Calculated properties

[DFT-HSE06] Ge dangling bond (backed by two Si and one Ge) with B in place of the Ge near the interface of SiO2 on relaxed Si0.25Ge0.75(001), at a depth of 1.4 Å in the Si₀.₂₅Ge₀.₇₅ from interface 1 (remark: one site in one model; this method missed its lab check): isotropic HFCC (11B) of the atom with the largest spin population, charge state -1 = 54.9 MHz
[DFT-HSE06] B interstitial near the amorphous SiO₂/amorphous InGaZnO₄ interface, on the a-SiO₂ side, 0.6 Å from interface 2, bonds to O: 3 at charge +3, 3 at charge +1 (remark: one site in one model; this method missed its lab check): isotropic HFCC (11B) of the atom with the largest spin population, charge state +2 = 513.2 MHz